Q: What does LDA give for a neutral vacant indium site (Va$_\text{In}$) in tetragonal ScTi$_{2}$InC in P4/mmm (30-atom cell)?
A: The density of states within about 0.4 eV of the Fermi level is 0.872 states/eV per atom.

Task: estimate the r2SCAN result for tetragonal Sc$_{10}$Ag$_{8}$TlCd in I4/mmm.
Answer: volume 20 Å³ per atom

Q: What does HSE06 give for Pb substituting for Sb (site 1 of 3) in Au5Sb3 in Pmm2 (1 in 12) (remark: doubtful)?
A: The density of states within about 0.4 eV of the Fermi level is 0.284 states/eV per atom.

Task: estimate the PBEsol result for rhombohedral Rb$_{4}$SeTe in R-3m.
Answer: elastic constant C33 21.92 GPa, elastic constant C44 6.80 GPa, Poisson's ratio (Hill average) 0.309, longitudinal speed of sound in a polycrystal 2.590 km/s, transverse speed of sound in a polycrystal 1.362 km/s and elastic Debye temperature 126.6 K